First-principles data

Calculations on Mn₄CuS₈(001) surface (No. 216) (9.2 Å thick) with HSE06 (remark: not the ground state) yield a work function of 5.79 eV.
Calculations on a substitutional Co impurity at the Fe site in FeNi₅P (No. 123) (1/4 substitution) with PET-OMat-S (machine-learned potential) yield a substitution energy of 0.50 eV.
With r2SCAN+D3(BJ)-ATM, we obtain for a substitutional Ta impurity at the Hf site (site 4 of 4) in Hf₂S₃Se (No. 156) (1/12 substitution) (remark: doubtful: the moment doesn't fit the electron count, so bands are partly filled on this k-mesh) a net spin moment of the cell of 0.625 μB and a largest spin moment on one atom of 0.247 μB.
Calculations on a (11-20) film of LiSn3BiTe5 (about 9 Å thick (on the ordered crystal's own axes), with Ge for the outermost Sn) with PBEsol yield an electron affinity of 4.12 eV.